First-principles data

orthorhombic NbW<sub>2</sub>MoB<sub>4</sub> (niobium tungsten molybdenum boride) in Amm2, Al<sub>B</sub> (site 1 of 3), site fraction 1/12
functional: DFT (PBEsol)
energy of substitution: 3.12 eV

SrWO4 in C2/c, Si substituting for W, 1 in 4
functional: MS-B86bl
remark: doubtful: it includes the strain energy of another functional's geometry
energy of substitution: 2.74 eV

tetragonal Hf<sub>2</sub>TiO<sub>6</sub> (hafnium titanium oxide) in P4<sub>2</sub>/mnm, (001) facet, t<sub>film</sub> = 14.0 Å
functional: HSE06 hybrid DFT
surface energy per unit area: 2.13 J/m^2

tetragonal Cu<sub>2</sub>MoTe<sub>4</sub> (copper molybdenum telluride) in I-4, v<sub>Cu</sub><sup>×</sup>, vs. pure elements, 35 atoms/cell
functional: WC
remark: doubtful: it includes the strain energy of another functional's geometry
E<sub>f</sub>: 0.61 eV

tetragonal MnGaSi (manganese gallium silicide) in I4/mmm, (110) facet, t<sub>film</sub> = 8.3 Å
functional: HSE06 hybrid DFT
average DOS within approximately ±0.2 eV of the Fermi level: 0.298 states/eV per atom
spin polarisation of the electronic states near the Fermi level: -41.56 %
maximum atom-resolved spin moment: 3.791 μB

monoclinic MgCd<sub>2</sub>Zn<sub>3</sub>S<sub>6</sub> (magnesium cadmium zinc sulfide) in Cm, Zn<sub>Cd</sub><sup>×</sup> (site 1 of 2), 36-site supercell
functional: GW (G0W0@r2SCAN)
calculated largest gap near E<sub>F</sub>: 3.088 eV
calculated E<sub>LUMO</sub> − E<sub>HOMO</sub>: 3.088 eV

triclinic Ta<sub>2</sub>W<sub>5</sub>MoN<sub>8</sub> (tantalum tungsten molybdenum nitride) in P1, Cl<sub>N</sub> (site 8 of 8), site fraction 1/16
functional: DFT (PBEsol)
energy of substitution: 5.06 eV

tetragonal praseodymium cobalt boride (PrCo2B2) in I4/mmm, No. 139, (101) face, 9.9 Å thick
functional: PBEsol+SOC
surface energy per unit area: 2.62 J/m^2

hexagonal Ti<sub>4</sub>C<sub>2</sub>GeSn(11-20) surface in P-6m2, t<sub>film</sub> = 4.7 Å
functional: DFT (PBEsol)
workfunction: 3.46 eV

cubic BaSnO<sub>3</sub> in Pm-3m, Ce<sub>Ba</sub>, site fraction 1/8
functional: r2SCAN meta-GGA
calculated largest gap near E<sub>F</sub>: 1.554 eV
calculated E<sub>LUMO</sub> − E<sub>HOMO</sub>: 0.000 eV
observed: undoped BaSnO3 (perovskite, Pm-3m): band gap 3.1 eV

orthorhombic Mn<sub>2</sub>Co<sub>3</sub>CuNi<sub>2</sub> intermetallic in Fmmm
functional: DFT (PBEsol)
mean atomic volume: 10.6 Å³ per atom

rhombohedral NbMo<sub>6</sub> intermetallic in R-3m, (0001) facet, t<sub>film</sub> = 12.7 Å
functional: TASK
workfunction: 3.49 eV

monoclinic CaMgAuAl intermetallic in C2/m, (100) facet, t<sub>film</sub> = 10.3 Å
functional: DFT (PBEsol)
workfunction: 2.56 eV

D03 WTa<sub>3</sub>
functional: MS2
mean atomic volume: 17.0 Å³ per atom

monoclinic BaSrH<sub>2</sub>Br<sub>4</sub> in Pm
functional: DD-PBE0
calculated E<sub>g</sub>: 7.09 eV

UFe2CSi in Cmcm
functional: DFT (PBEsol)
average DOS within approximately ±0.2 eV of the Fermi level: 1.248 states/eV per atom
spin polarisation of the electronic states near the Fermi level: 18.31 %
maximum atom-resolved spin moment: 0.652 μB

tetragonal Ta<sub>3</sub>In intermetallic in P4/mmm, (110) facet, t<sub>film</sub> = 4.8 Å
functional: DFT (PBEsol)
workfunction: 4.80 eV

SrMg2Zn9 in C2/m, neutral Zn-on-Mg antisite, 36-atom cell
functional: DFT (PBEsol)
average DOS within approximately ±0.4 eV of the Fermi level: 0.293 states/eV per atom

orthorhombic Ti<sub>2</sub>Co<sub>3</sub>NiAl<sub>10</sub> intermetallic in Amm2
functional: DFT (PBEsol)
average DOS within approximately ±0.4 eV of the Fermi level: 0.459 states/eV per atom
highest Γ-point phonon frequency of the simulation cell: 427.4 cm-1
energy of mixing ΔE<sub>mix</sub> (reference states: TiNi<sub>2</sub>Al<sub>5</sub> and TiCo<sub>2</sub>Al<sub>5</sub>, both in space group I4/mmm): -0.913 meV/atom

AlSiS3 in P-31m
functional: r2SCAN+D4
direction-averaged hole mass m<sub>h</sub> (harmonic mean): 0.504 m0
highest Γ-point phonon frequency of the simulation cell: 522.8 cm-1

rhombohedral Ru<sub>2</sub>CoNi<sub>2</sub>Al<sub>3</sub> intermetallic in R3m, v<sub>Co</sub><sup>×</sup>, vs. pure elements, 32 atoms/cell
functional: DFT (PBEsol)
E<sub>f</sub>: 1.26 eV

trigonal ZnBi<sub>2</sub>O<sub>6</sub> (zinc bismuth oxide) in P-31m, (11-20) facet, t<sub>film</sub> = 10.9 Å
functional: DFT (PBEsol)
ionization energy: 7.70 eV

tetragonal Zr<sub>4</sub>GaC (zirconium gallium carbide) in P4/mcc
functional: LAK
remark: doubtful: it includes the strain energy of another functional's geometry
E<sub>form</sub>: -0.31 eV/atom

hexagonal MgScAu<sub>2</sub> intermetallic in P6<sub>3</sub>/mmc, (11-20) facet, t<sub>film</sub> = 11.3 Å
functional: HSE06 hybrid DFT
average DOS within approximately ±0.2 eV of the Fermi level: 0.544 states/eV per atom

triclinic Ba<sub>2</sub>NiTe<sub>4</sub>O<sub>10</sub>Cl<sub>2</sub> in P-1, v<sub>Te</sub><sup>×</sup> (3-fold site), vs. pure elements, 38 atoms/cell
functional: r2SCAN meta-GGA
E<sub>f</sub>: 6.51 eV

LuAlF6 in Fm-3m
functional: HSE06 hybrid DFT
calculated E<sub>g</sub>: 9.43 eV

orthorhombic YB (yttrium boride) in Cmcm, (100) facet, t<sub>film</sub> = 8.8 Å
functional: PET-MAD-S 1.6 (machine-learned potential)
surface energy per unit area: 1.90 J/m^2

orthorhombic NbTi<sub>5</sub>Si<sub>6</sub> (niobium titanium silicide) in Immm, C<sub>i</sub><sup>×</sup>, 24-site supercell
functional: r2SCAN meta-GGA
maximum displacement of a host atom from its unrelaxed position: 0.393 angstrom

delafossite PdCoO<sub>2</sub> in R-3m, Be<sub>Co</sub>, site fraction 1/7
functional: DFT (PBEsol)
average DOS within approximately ±0.4 eV of the Fermi level: 0.523 states/eV per atom

cubic Ta<sub>2</sub>MoFe intermetallic in Fm-3m, (110) facet, t<sub>film</sub> = 8.8 Å
functional: r2SCAN+rVV10
calculated E<sub>g</sub>: 0.00 eV

trigonal WCo<sub>4</sub>Al intermetallic in P-3m1, (10-10) facet, t<sub>film</sub> = 4.0 Å
functional: r2SCAN+rVV10
total magnetic moment per atom: 1.23 μB/atom

orthorhombic Pd<sub>7</sub>InGe<sub>2</sub> (palladium indium germanide) in Fmmm, Sb<sub>Ge</sub>, site fraction 1/6
functional: r2SCAN+SOC
average DOS within approximately ±0.4 eV of the Fermi level: 0.322 states/eV per atom